Computed values

compound & system & functional & remark & min. Co-C bond distance [Å] & largest bond length d(Co–C) [Å] & Co-Co bond distance [Å] & z coordinate relative to the highest non-hydrogen atom of the slab without adsorbate [Å] \\
\hline
amorphous SiO₂ with 4.1 Si-CH₃ groups/nm² & Co atom (in a molecule with no bond to the surface; bonded to 5 C and Co; one of 2 alike) of intact adsorbed dicobalt hexacarbonyl tert-butylacetylene, 0.69 nm⁻² coverage & r2SCAN+rVV10 & one small patch, and a learned potential made the glass & 1.76 & 1.97 & 2.45 & 2.3 \\